DFT results

rhombohedral TiPbLa2O6 (R-3); DFT-PBEsol; Debye temperature (elastic) 330.8 K
tetragonal Ag2BeBr4 (I-42m); GFN1-xTB (tight binding); Debye temperature (elastic) 107.2 K